DFT results

r2SCAN meta-GGA run on Sn substituting for Rh at the Σ3 (111)[1-10] symmetric tilt grain boundary in CsCl-type RhAl, substituting on the most compressed Rh site, one solute atom per 0.61 nm² (remark: not checked against measurements; the solute relaxes over 1 Å off that site) finished: segregation energy from a substitutional site in bulk RhAl (negative if bound) = -2.46 eV